DB_N + F (N back-bonded to 2 Ga and 1 Al) near the Al₂O₃/Al₀.₂₅Ga₀.₇₅N(0001) interface, depth 1.3 Å in the Al₀.₂₅Ga₀.₇₅N, N-polar (0001̄) face against Al₂O₃, interface 2 by HSE06 hybrid DFT (remark: one site in one model; the passivant doesn't stay bonded at the defect; the defect moves or rebonds away from this site) => total spin magnetisation in charge state -2 0.00 Bohr magnetons, d(F–Al), shortest bond of the F atom, q = -2 1.890 Å, IAO partial charge on F (charge state -2) -0.50 e
regular As-As bond with an added O atom near the Al₂O₃/As-terminated GaAs(001) interface, interface 1 (Al₂O₃ on the upper As-terminated GaAs(001) face), 1.0 Å into the GaAs by HSE06 hybrid DFT (remark: one site in one model; the defect moves or rebonds away from this site) => total spin magnetisation in charge state +1 1 Bohr magnetons, d(O–Al), shortest bond of the O atom, q = +1 1.745 Å, IAO partial charge on O (charge state +1) -0.81 e, largest Hirshfeld-projected spin on any one atom, an As atom, charge state +1 0.65 Bohr magnetons
B on Si's site with added H near the interface of pseudomorphic Si0.75Ge0.25 on Si(001), 0.7 Å into the Si0.75Ge0.25 from interface 1 by HSE06 hybrid DFT (remark: one site in one model; the passivant doesn't stay bonded at the defect) => total spin magnetisation in charge state -2 0.00 Bohr magnetons
an O vacancy with added N near the interface of amorphous Al2O3 on bixbyite In2O3(001), 2.4 Å into the bixbyite In2O3 from interface 1 by HSE06 hybrid DFT (remark: one site in one model; the passivant doesn't stay bonded at the defect) => total spin magnetisation in charge state +5 0.00 Bohr magnetons, d(N–O), shortest bond of the N atom, q = +5 1.232 Å, IAO partial charge on N (charge state +5) 0.36 e
O vacancy with added H near the SiO₂/Si(001) interface, depth in a-SiO₂ = 1.1 Å, relative to interface 1 by HSE06 hybrid DFT (remark: one site in one model; the passivant doesn't stay bonded at the defect) => total spin magnetisation in charge state +3 0.00 Bohr magnetons, d(H–O), shortest bond of the H atom, q = +3 0.979 Å, IAO partial charge on H (charge state +3) 0.42 e
near-interface O interstitial at Al₂O₃ on GaN(0001), 0.0 Å into the GaN from interface 2, the N face, (000-1), of GaN against Al2O3, bonded to 3 Ga at charge +2, bonded to 3 Al at charge -2 by HSE06 hybrid DFT (remark: one site in one model; its depth differs with its charge) => total spin magnetisation in charge state -2 0.00 Bohr magnetons, d(O–Al), shortest bond of the O atom, q = -2 1.720 Å, IAO partial charge on O (charge state -2) -0.92 e
N-decorated O vacancy near the interface of amorphous HfO₂ on amorphous In₂O₃, depth in a-HfO₂ = 2.0 Å, relative to interface 1 by HSE06 hybrid DFT (remark: one site in one model; the defect moves or rebonds away from this site) => total spin magnetisation in charge state +4 1 Bohr magnetons, d(N–O), shortest bond of the N atom, q = +4 1.326 Å, IAO partial charge on N (charge state +4) 0.11 e, largest Hirshfeld-projected spin on any one atom, an N atom, charge state +4 0.54 Bohr magnetons
missing oxygen atom with 2 added hydrogen atoms near the interface of o-Hf₀.₅Zr₀.₅O₂(100) on a-SiO₂, depth in a-SiO₂ = 5.7 Å, relative to interface 1 by HSE06 hybrid DFT (remark: one site in one model) => total spin magnetisation in charge state +1 1 Bohr magnetons, largest Hirshfeld-projected spin on any one atom, an Si atom, charge state +1 0.57 Bohr magnetons
interstitial Ir solute atom in amorphous Si:H with c_H = 10 at.%, charge state -1, averaged over the lowest-energy site in each cell by r2SCAN meta-GGA (remark: a learned potential made the glass) => total magnetic moment 0.0 Bohr magnetons
V_O with 2 added H near the a-La₂O₃/a-SiO₂ interface, depth in a-SiO₂ = 6.0 Å, relative to interface 1 by HSE06 hybrid DFT (remark: one site in one model; the passivant doesn't stay bonded at the defect) => total spin magnetisation in charge state +4 0.00 Bohr magnetons
O vacancy near the monoclinic-ZrO₂(001)/amorphous-SiO₂ interface, site in the amorphous SiO₂ film, 0.6 Å off interface 2, bonds to 1 silicon and 1 zirconium by HSE06 hybrid DFT (remark: one site in one model) => total spin magnetisation in charge state -2 0.00 Bohr magnetons, closest Si···Zr approach across the vacancy at charge state -2 2.79 Å
interstitial In near the interface in model 2 of a-SiO₂ on a-InGaZnO₄, depth of 0.6 Å in amorphous SiO₂ from interface 1, 6 O neighbor(s) in charge state +3, 6 O neighbor(s) in charge state +1 by HSE06 hybrid DFT (remark: one site in one model) => total spin magnetisation in charge state +2 1 Bohr magnetons, d(In–O), shortest bond of the In atom, q = +2 2.113 Å, IAO partial charge on In (charge state +2) 1.26 e, largest Hirshfeld-projected spin on any one atom, an In atom, charge state +2 0.48 Bohr magnetons
near-interface V_S–Cl defect in an a-SiO₂/ML MoS₂ stack, at a depth of 1.5 Å in single-layer MoS₂ from interface 1 by HSE06+D3(BJ) (remark: one site in one model) => total spin magnetisation in charge state 0 1 Bohr magnetons, d(Cl–Mo), shortest bond of the Cl atom, q = 0 2.470 Å, IAO partial charge on Cl (charge state 0) -0.19 e, largest Hirshfeld-projected spin on any one atom, an Mo atom, charge state 0 0.71 Bohr magnetons
V_O defect in the interface region of a-La₂O₃ on a-HfO₂, site in the amorphous La₂O₃ film, 0.4 Å off interface 2, bonds to 1 hafnium and 3 lanthanum by HSE06 hybrid DFT (remark: one site in one model) => total spin magnetisation in charge state 0 0.00 Bohr magnetons, closest Hf···La approach across the vacancy at charge state 0 3.49 Å
N vacancy near the SiO₂/polar-Al₀.₂₅Ga₀.₇₅N interfaces, depth 5.8 Å in Al₀.₂₅Ga₀.₇₅N, interface 2 = N-polar (0001̄) Al₀.₂₅Ga₀.₇₅N meeting SiO₂, 2 Al + 2 Ga nearest neighbours by HSE06 hybrid DFT (remark: one site in one model) => total spin magnetisation in charge state -1 0.00 Bohr magnetons, closest Al···Ga approach across the vacancy at charge state -1 2.71 Å
O-vacancy defect near the interface between Al₂SiO₅ and GaN(0001), 3.0 Å into amorphous Al₂SiO₅ from interface 1 (Ga face, (0001), of GaN against Al₂SiO₅), site bonded to 1 Al + 1 Si by HSE06 hybrid DFT (remark: one site in one model) => total spin magnetisation in charge state +2 0.00 Bohr magnetons, closest Si···Al approach across the vacancy at charge state +2 4.53 Å
normal Si–Si bond plus one extra N atom near the interface of SiO₂ with Si₀.₅Ge₀.₅(001) pseudomorphically strained to Si, in the Si₀.₅Ge₀.₅, 1.6 Å away from interface 1 by HSE06 hybrid DFT (remark: one site in one model; the defect moves or rebonds away from this site) => total spin magnetisation in charge state +1 0.00 Bohr magnetons, d(N–Si), shortest bond of the N atom, q = +1 1.681 Å, IAO partial charge on N (charge state +1) -1.10 e
interstitial O near the interface of amorphous HfO2 on amorphous InGaZn4O7, 1.0 Å into the amorphous InGaZn4O7 from interface 2, bonded to 2 O at charge +2, bonded to 2 Hf + 1 Zn at charge -2 by HSE06 hybrid DFT (remark: one site in one model; the defect moves or rebonds away from this site) => total spin magnetisation in charge state 0 0.00 Bohr magnetons, d(O–Zn), shortest bond of the O atom, q = 0 1.967 Å, IAO partial charge on O (charge state 0) -1.08 e
C interstitial near the Al₂O₃/4H-SiC(0001) interface, 3.6 Å into the 4H-SiC from interface 2, the C face, (000-1), of 4H-SiC against Al2O3, bonded to 1 C + 3 Si at charge +2, bonded to 1 C + 3 Si at charge -2 by HSE06 hybrid DFT (remark: one site in one model) => total spin magnetisation in charge state +1 1 Bohr magnetons, distance from the C atom to its nearest bonded neighbour, C, charge state +1 1.352 Å, IAO partial charge on C (charge state +1) -0.68 e, largest Hirshfeld-projected spin on any one atom, an C atom, charge state +1 0.30 Bohr magnetons
V_O–2H complex near the Si₄O₅N₂/Si(001) interface, depth in a-Si₄O₅N₂ = 4.7 Å, relative to interface 1 by HSE06 hybrid DFT (remark: one site in one model; its depth differs with its charge) => total spin magnetisation in charge state 0 0.00 Bohr magnetons
In on Al's site near the interface of Al2O3 on As-terminated In0.5Ga0.5As(001), 5.1 Å into the amorphous Al₂O₃ from interface 1, the upper (001) face of In₀.₅Ga₀.₅As terminated in arsenic, at a site bonded to 5 oxygen atoms by HSE06 hybrid DFT (remark: one site in one model) => total spin magnetisation in charge state 0 0.00 Bohr magnetons, d(In–O), shortest bond of the In atom, q = 0 2.009 Å, IAO partial charge on In (charge state 0) 1.33 e
(Si2O)≡As in place of (Si2O)≡Si• near the HfSiO₄/Si(001) interface, 0.6 Å from the bottom HfSiO₄/Si(001) interface (interface 2), on the Si side by HSE06 hybrid DFT (remark: one site in one model) => total spin magnetisation in charge state 0 0.00 Bohr magnetons, d(As–O), shortest bond of the As atom, q = 0 1.812 Å, IAO partial charge on As (charge state 0) 0.36 e
O vacancy near the interface of amorphous Al₂O₃ on single-layer MoS₂, interface 1, depth 4.4 Å into a-Al₂O₃, 3 aluminum neighbors by HSE06+D3(BJ) (remark: one site in one model) => total spin magnetisation in charge state 0 0.00 Bohr magnetons, shortest Al–Al internuclear distance across the vacancy with defect charge q = 0 2.65 Å
interstitial O near the interface of SiO2 on 4H-SiC(11-20), 1.0 Å into the amorphous SiO2 from interface 2, bonded to 2 Si at charge +2, bonded to 2 Si at charge -2 by HSE06 hybrid DFT (remark: one site in one model; the defect moves or rebonds away from this site; its depth differs with its charge) => total spin magnetisation in charge state +2 0.00 Bohr magnetons, d(O–Si), shortest bond of the O atom, q = +2 1.618 Å, IAO partial charge on O (charge state +2) -0.87 e